Simulation summary

- AlN(0001) with 3/4 ML NH2 and 1/4 ML NH3 on the top-layer Al atoms, reaction N-H* + MoO2(acac)2 → N-MoO(OH)(acac)2* (MoO2(acac)2 = bis(acetylacetonato)dioxomolybdenum), 1.00 nm² periodic slab model: optB88-vdW//r2SCAN+rVV10 (remark: r2SCAN+rVV10 missed its lab check on barriers; a higher saddle may lie on the way; crowded by its periodic images; other bonds change too; the polar slab has an unscreened field) activation barrier (from the adsorbed state) 1.28 eV, transition-state energy (relative to the separated reactants) 0.06 eV
- mono-Cl-terminated Si(100)-(2×1) (one Cl bonded to each dimer atom), etch step (*Si)GeCl3 + Cl(g) → *Si• + GeCl4(g) (Cl• breaking the last Ge-Si back bond, from the Ge side; once the site has reacted with 2 Cl2; Ge in place of the reacting Si atom), in-plane supercell area: 1.18 nm2: rev-vdW-DF2//r2SCAN+rVV10 (remark: r2SCAN+rVV10 missed its lab check on barriers; a lower path may exist; includes the strain of a crowded layer; semilocal DFT tends to lower or remove radicals' barriers) activation barrier (from the adsorbed state) 0.29 eV
- otherwise clean Si(001)-2×1, with one Ge atom in the nearest like top site that isn't bonded to the site, reaction SiH2Cl* → SiHCl* + H* (decomposition of an adsorbed fragment; the group's H moves to a surface Si atom that is three or more bonds from its site, and its Si atom bonds to a surface Ge atom that is two bonds from its site) at the two atoms of one dimer (Si-SiH2Cl and Si-Cl), 2.36 nm² cell: HSE06-D3(BJ)//r2SCAN+rVV10 (remark: r2SCAN+rVV10 missed its lab check on barriers; a bare dimer is flat rather than buckled in some state; a spin crossing wasn't calculated; a structure isn't fully relaxed) activation barrier 0.98 eV, reverse barrier 1.37 eV
- a-HfO2 (6.7 OH/nm²), reaction O-H* + Ru(EtCp)2 → O-Ru(EtCp)* + EtCpH (Ru(EtCp)2 = bis(ethylcyclopentadienyl)ruthenium) at a full inhibitor layer of acetylacetone (enol) (bound by Hacac + OH* → C5H7O2* + H2O; 3.3 per nm²), 1.19 nm² periodic slab model: ωB97M-V//r2SCAN+rVV10 (remark: not checked against measurements; a higher saddle may lie on the way; a surface atom is drawn up, over an unknown barrier; an unconfirmed saddle; crowded by its periodic images; one patch of a glass that a learned potential made) activation barrier (from the adsorbed state) 5.05 eV
- 2×1-reconstructed Ge(001), otherwise Cl-terminated, reaction AsH3(g) → AsH2* + H* (dissociative adsorption) at the two atoms of one dimer (bare Ge and bare Ge), 2.56 nm² simulation cell: HSE06-D3(BJ)//r2SCAN+rVV10 with a ωB97M-V cluster correction (remark: r2SCAN+rVV10 missed its lab check on barriers) activation barrier (from the adsorbed state) 1.20 eV, transition-state energy (relative to the separated reactants) -0.15 eV, reverse barrier 1.89 eV
- SiO2(101) (α-cristobalite, 4.9 single silanols/nm²), reaction O-SiH3* + NH2 → O-SiH2* + NH3 (hydrogen abstraction by a radical; following O-H* + SiH3(NiPr2) → O-SiH3* + HNiPr2; the grafted Si is bonded to one O of the surface), computational cell spanning 1.63 nm^2: RPBE//r2SCAN+rVV10 (remark: not checked against measurements; depends by tenths of an eV on whether the radical is hydrogen-bonded; depends on whether the radical takes a hydrogen bond) activation barrier (from the adsorbed state) 0.12 eV, transition-state energy (relative to the separated reactants) -0.09 eV, reverse barrier (from the adsorbed products) 1.01 eV, overall barrier (largest rise from any state to a later one, desorption included) 0.24 eV
- (0001) surface of β-Si3N4 covered by 6.0 NH2 and 6.0 NH per nm², reaction N-Si(SiCl3)Cl2* + NH3 → N-Si(SiCl3)Cl(NH2)* + HCl (co-reactant's ligand exchange; following N-H* + Si2Cl6 → N-Si(SiCl3)Cl2* + HCl; the grafted Si is bonded to one NH of the surface; SiCl3 = trichlorosilyl), 1.50 nm² simulation cell: r2SCAN+rVV10 (remark: this method missed its lab check on barriers; the saddle may be that of another motion) activation barrier (from the adsorbed state) 0.68 eV, transition-state energy (relative to the separated reactants) 0.09 eV, reverse barrier (from an intermediate) 0.41 eV, overall barrier (largest rise from any state to a later one, desorption included) 0.99 eV
- amorphous Al2O3 with 7.2 OH per nm², reaction OH* + benzotriazole → C6H4N3* + H2O, 1.11 nm² cell: r2SCAN+rVV10 (remark: this method missed its lab check on barriers; a higher saddle may lie on the way; includes a surface proton's move; one patch of a glass that a learned potential made; other bonds change too; the slab has a lower form) activation barrier (from the adsorbed state) 0.54 eV
- Si(001)-2x1:H containing one C atom in the subsurface position right below the reaction site, reaction BH3(g) + H* → BH2* + H2(g) (exchange with a surface group; the two bonds swap partners) at a surface Si atom, 2.36 nm² simulation cell: ωB97M-V//r2SCAN+rVV10 with a CCSD(T) cluster correction (remark: not checked against measurements; a barrierless path may exist; a higher saddle may lie on the way; the saddle covers only a later part of the step; the saddle may be that of another motion) activation barrier (from the start of the path) 0.22 eV, transition-state energy (relative to the separated reactants) 0.00 eV, reverse barrier (from the adsorbed products) 0.07 eV